HfS12Se4TaW6 in Imm2, at a pressure of 2 GPa; r²SCAN; DOS within ~0.4 eV of E_F: 0.169 states/eV per atom